MgZn2O3 (Cmc21), Cmc21 order with 56% unlike pairs
functional: rigid-ion Morse (force field)
E − E(Cmc21 order, 33% unlike pairs): -0.322 meV/atom